Simulation summary

| compound | space group | case | theory | remark | result |
|---|---|---|---|---|---|
| gaseous GaF2Cl | - | name: chlorodifluorogallium | CCSD(T)//ωB97X-D3(BJ) | not checked against measurements | adiabatic ionization energy 12.26 eV; vertical electron affinity 0.55 eV; adiabatic electron affinity 1.79 eV; anion vertical detachment energy 3.21 eV |
| reaction 7/2 RhSi(s) + [RhCl(PF3)2]2(g) → 7/3 Rh2P(s) + 5/6 RhP2(s) + 2 SiClF3(g) + 3/2 SiF4(g) | - | - | optB88-vdW//rev-vdW-DF2 | this method missed its lab check, putting depositions too far uphill | electronic reaction energy -10.84 eV; reaction free energy with each gas at 1 bar (200 °C) -12.60 eV; reaction free energy with each gas at 1 bar (300 °C) -12.94 eV; reaction free energy with each gas at 1 bar (400 °C) -13.26 eV |
| AlMe2Cl adsorbed on bare InP(110) | - | coverage 0.68 per nm², intact | RPA@PBEsol//r2SCAN+rVV10 | not checked against measurements; counts from the monomer, though the vapour can be largely dimers | adsorption energy (negative if bound) -1.58 eV |
| the Si adatom on Lu-terminated CrB-type LuSi(010) | - | ideal cut, lowest-energy termination | DFT-r2SCAN | not checked against measurements; this ideal face wouldn't be stable in equilibrium | Vineyard attempt frequency (along [001]) 6.1 THz; magnitude of the saddle's imaginary frequency (along [001]) 1.7 THz |
| wurtzite GaN | P63mc | interstitial Pt, charge 0, atom: N with 3 Ga at 1.87 to 1.96 Å and 1 Pt at 2.05 Å, 2.0 Å from the defect | r2SCAN ΔSCF | such values missed their lab check | core-level N 1s binding-energy shift (relative to the perfect crystal) -0.64 eV; initial-state part of the N 1s shift (relative to the perfect crystal) -0.44 eV; final-state (screening) part of the N 1s shift (relative to the perfect crystal) -0.20 eV |
| monoclinic Ga₂O₃ | - | chromium-on-gallium substitution (Cr_Ga), charge +1, spin 1, on the Ga site with 6 O at a mean 2.00 Å, about Cs symmetry, nucleus: Ga with 4 O at 1.82 to 1.89 Å, 3.32 Å from the atom with the most spin, mean of 2 alike | DFT-HSE06 | - | quadrupole coupling eQVzz/h of ⁶⁹Ga 23.4 MHz; field-gradient asymmetry η 0.89; net spin on the atom (in its Voronoi cell) 0.004 electrons; net s spin on the atom (in its PAW sphere) 0.002 electrons; net p spin on the atom (in its PAW sphere) 0.003 electrons |
| AlCl* dissociation to Al* and Cl* on the Cu(111) surface | - | - | RPBE//rev-vdW-DF2 | this method puts whole depositions too far uphill | reaction energy (each species adsorbed separately) 1.31 eV |
| hydroxylated α-cristobalite SiO₂(101) (4.9 OH/nm², single silanols) | - | etch step (*O)3Si(OCH3) + HCl(g) → (*O)2SiCl(OCH3) + *OH (HCl breaking the Si-O back bond), simulation cell of 1.63 nm² | r2SCAN+rVV10 | - | highest occupied level of the slab (before the step, relative to vacuum) -7.68 eV; lowest unoccupied level of the slab (before the step, relative to vacuum) -1.42 eV; change in the cell's outward dipole (at the transition state, from the surface before the step) -0.20 e Å |
| gas-phase reaction GaH2(OtBu) → GaH + tBuOH | - | - | r2SCAN-D4//PBE0-D3(BJ) | not checked against measurements | reaction enthalpy at 298 K 144.1 kJ/mol |
| gaseous C2F3Br | - | name: bromotrifluoroethylene | ωB97X-D3(BJ) | - | least positive Hirshfeld charge on one F atom -0.06 e; most positive Hirshfeld charge on one F atom -0.04 e; least positive Hirshfeld charge on one C atom -0.02 e; most positive Hirshfeld charge on one C atom 0.11 e; Hirshfeld charge on the Br atom 0.05 e |
| a-In–Ga–Zn–O with cation ratio In:Ga:Zn = 2:1:1 | - | O atom (bonded to 2 Ga and 1 Zn; 3.18 Å from the defect) at an O vacancy holding one H (charge +1; as H on metal; the missing O was bonded to 2 In and 1 Ga; nearest metals In at 2.1 Å, In at 2.1 Å, Ga at 2.8 Å, Zn at 3.7 Å and Ga at 3.9 Å) | HSE06 on r2SCAN geometries | such values missed their lab check; a learned potential made the glass; includes a lasting rearrangement of the glass | quadrupole coupling C_Q of ¹⁷O 4.46 MHz |
| the reaction CH3CHCHCH2* → CH2CHCHCH2* + H* on Ir(211) | - | - | r2SCAN+rVV10//rev-vdW-DF2 | not checked against measurements | reaction energy (each species adsorbed separately) -0.71 eV |
| rutile modification of TiO₂ | - | (110) film at -1% biaxial strain, space group Cmmm, the ideal rutile cell's axes a ≤ b | DFT (LDA) | the same calculation in PBEsol on the r2SCAN+rVV10 structure missed its lab check; its symmetry isn't settled | optical permittivity along a 7.41; optical permittivity along b 7.41; optical permittivity along c 8.79 |
| gas-phase ligand-exchange TS for IrH(CO)₄ + SiH₂Cl₂ → IrCl(CO)₄ + SiH₃Cl | - | via the spin-singlet route | ωB97X-D3(BJ) | - | Ir-H distance (breaking bond) 2.30 Å; Ir-H Mayer bond order (breaking bond) 0.07; Si-Cl distance (breaking bond) 2.56 Å; Si-Cl Mayer bond order (breaking bond) 0.45; Ir-Cl distance (forming bond) 3.06 Å; Ir-Cl Mayer bond order (forming bond) 0.20 |
| dissociative ionization of gaseous CrCl₄ into CrCl₃ + Cl⁺ + 2 e⁻ by electron impact | - | - | B2GP-PLYP-D3(BJ)//ωB97X-D3(BJ) | not checked against measurements | thermochemical threshold energy at 0 K 15.67 eV |
| gas-phase dissociation GaCl(NMe2) → Ga(NMe2) + Cl | - | - | ωB97M-V//ωB97X-D3(BJ) | not checked against measurements | bond dissociation energy at 0 K 2.42 eV |
| PH₃(ads) on NiAl(110) with Al/Ni termination | - | - | detailed balance with unit sticking on r2SCAN+rVV10//rev-vdW-DF2 | the same calculation in rev-vdW-DF2 missed its lab check on binding energies | log10 of the desorption rate constant in s⁻¹ (200 °C) 4.5; log10 of the desorption rate constant in s⁻¹ (300 °C) 6.4; log10 of the desorption rate constant in s⁻¹ (400 °C) 7.6 |
| diamond cubic Si | Fd-3m | Ge on Si's site next to interstitial H, charge 0, spin 1/2, about C3v symmetry, nucleus: Si with 4 Si at 2.34 to 2.36 Å, 8.15 Å from the atom with the most spin, mean of 3 alike | DD-PBE0 on HSE06 geometries | this charge is never the stable one; probably depends on the cell's size; the isotropic part lacks core polarization | isotropic ²⁹Si hyperfine coupling a -23.6 MHz; axial ²⁹Si hyperfine coupling b (A∥ = a + 2b) -0.67 MHz |
| Al₂O₃-covered, arsenic-terminated GaAs(001) | - | Al atom (bonded to 6 O at 1.84 to 2.03 Å; 6.1 Å into the amorphous Al2O3 from the interface) in a stack | DFT-HSE06 | one small model of the interface | intrinsic-atomic-orbital (IAO) charge of Al (ground state) 1.30 e |
| porous OSG low-k dielectric (SiCOH) with Si:CH3 = 3:2 (represented by Si₂₇C₁₈O₄₅H₅₄) | - | one Xe atom, static geometry at the minimum-energy site of one simulation cell, centre 3.34 Å from the closest atom of the guest-free glass, closest contact Xe···H = 3.38 Å | r2SCAN+rVV10 | the glass is a bond-switching model | Bader charge of Xe 0.02 e; largest displacement of an atom of the glass 0.05 Å; strain energy of the glass 0.00 eV |
| VO⁺ + F + 2e⁻ channel in electron ionization of gaseous VOF | - | - | ωB97M-V//ωB97X-D3(BJ) | not checked against measurements | thermochemical threshold energy at 0 K 12.98 eV |
| a C dangling bond (backed by three Si) with added Cl near the interface of SiO2 on the polar faces of 4H-SiC | - | 1.0 Å into the 4H-SiC from interface 2, the C face, (000-1), of 4H-SiC against SiO2 | DFT-HSE06 | one site in one model; the site was built around H, so may be tight; a lower structure may be missing; not checked against measurements | binding energy (positive if bound) relative to a free Cl atom (charge 0 before and after) 1.71 eV; binding energy (positive if bound) relative to a free Cl atom (Fermi level at the VBM of 4H-SiC) 1.71 eV; binding energy (positive if bound) relative to a free Cl atom (Fermi level at mid-gap of 4H-SiC) 1.71 eV; binding energy (positive if bound) relative to a free Cl atom (Fermi level at the CBM of 4H-SiC) 0.34 eV |
| the reaction SiI3CH2CHCH2* → SiI2CH2CHCH2* + I* on Co/Si-terminated CoSi(100) | - | - | harmonic transition-state theory on optB88-vdW//rev-vdW-DF2 | the same calculation in rev-vdW-DF2 missed its lab check on barriers | log10 of the forward rate constant in s⁻¹ (200 °C) 10.4; log10 of the forward rate constant in s⁻¹ (300 °C) 10.8; log10 of the forward rate constant in s⁻¹ (400 °C) 11.0; log10 of the reaction probability per collision from the gas (300 °C) 0.0 |
| slab model of the monoclinic Hf₀.₅Zr₀.₅O₂ (100) surface (P21/c, free-standing, 6 cation layers) | - | lateral cell dimensions optimized, areas counted as cut, Hf and Zr on alternating atomic planes, nothing adsorbed | HSE06 on r2SCAN+rVV10 geometries | this method missed its lab check; the k-mesh can miss a band edge | ionisation energy (from the bulk band edge, mean of both faces) 8.58 eV |
| Hf₀.₅Zr₀.₅O₂ in the tetragonal P42/nmc structure with Gd replacing 18.8% of the cations, charge-balanced by vacancies on 4.69% of the O sites | - | fully relaxed Hf₁₃Zr₁₃Gd₆O₆₁ supercell, one special quasi-random structure | DFT-PBEsol | the same calculation in r2SCAN+rVV10 missed its lab check; the tetragonal cell is distorted, and is tetragonal only on average; nearer to cubic than to tetragonal | mean static permittivity (at fixed strain) 31.1; lowest principal static permittivity (at fixed strain) 28.2; middle principal static permittivity (at fixed strain) 29.7; highest principal static permittivity (at fixed strain) 35.4 |
| gas-phase reaction SiH3(OCH2CF3) → SiH2 + CF3CH2OH | - | - | r2SCAN-D4//PBE0-D3(BJ) | not checked against measurements | reaction enthalpy at 298 K 325.1 kJ/mol |
| 2H-WSe2 (P63/mmc) with As on 6.25% of the Se sites (2.0×10²¹ cm⁻³) | - | bulk layered crystal, periodic array of neutral dopants, at the undoped r2SCAN+rVV10 lattice, no spin-orbit coupling | HSE06 on r2SCAN+rVV10 geometries | not checked against measurements | Fermi level below the valence band edge (undoped host with as many holes in rigid bands) 0.462 eV; density of states at the Fermi level (undoped host with as many holes in rigid bands) 1.1e+22 per eV per cm³ |
| the reaction cyclo[CH(SiI3)CHCHCHCH]* → cyclo[CH(SiI2)CHCHCHCH]* + I* on Si-terminated C54-TiSi2(111) | - | - | RPBE//rev-vdW-DF2 | the barrier may be too low, as DFT didn't follow the whole path | energy of the transition state relative to the gas-phase reactant 1.15 eV |
| amorphous Si3N4 with 4.3 NH2 and 4.3 NH per nm² | - | reaction [C5H7O2]* + Hf(NO3)4 → NO3* + [C5H7O2]Hf(NO3)3 at a full inhibitor layer of acetylacetone (enol) (bound by Hacac + NH2* → C5H7O2* + NH3; 3.4 per nm²), less one molecule per cell,, 1.16 nm² cell, gas at 10 Pa | transition-state theory on r2SCAN+rVV10 | not checked against measurements; from a constrained structure, not a true saddle; its edge-sharing tetrahedra may be unusually reactive; one patch of a glass that a learned potential made; the slab has a lower form; with estimated vibrations | log10 of the prefactor of the reaction from the adsorbed state in s⁻¹ (250 °C) 13.1; log10 of the rate constant of the reaction from the adsorbed state in s⁻¹ (250 °C) -13.3 |
| polar orthorhombic (Pca21) Hf0.5Zr0.5O2 with Y on 6.25% of the cation sites and compensating vacancies on 1.56% of the O sites | - | (111) film at +2% biaxial strain, one quasi-random Hf15Zr15Y2O63 cell, uniform polarization reversal with the polar and spacer layers swapping roles | DFT-PBEsol | the same calculation in r2SCAN+rVV10 missed its lab check; real films switch at far lower fields | intrinsic coercive field from the path's steepest slope (forward) 7.6 MV/cm; intrinsic coercive field from the path's steepest slope (backward) 5.7 MV/cm |
| 4H-SiC | - | nickel-on-silicon substitution (Ni_Si), 4H polytype, charge +1, spin 1/2, on the hexagonal site of Si, about Cs symmetry, nucleus: C with 4 Si at 1.88 to 1.89 Å, 4.74 Å from the atom with the most spin, mean of 2 alike | r2SCAN on HSE06 geometries | in a test radical the isotropic part was over 25% off the all-electron value | isotropic ¹³C hyperfine coupling a 8.00 MHz; axial ¹³C hyperfine coupling b (A∥ = a + 2b) 1.97 MHz |
| XeF2 adsorbed on Ge(100)-(2×1), with one Cl on each dimer atom | - | coverage 0.78 per nm², intact | rev-vdW-DF2//r2SCAN+rVV10 | not checked against measurements; at best metastable, as a reacted form is lower in r2SCAN+rVV10 | adsorption energy (negative if bound) -0.38 eV |